Simulation summary

PET-OMat-S (machine-learned potential) run on Ga3Al3As5Bi (space group P3m1) finished: formation energy from the elements = -0.28 eV atom⁻¹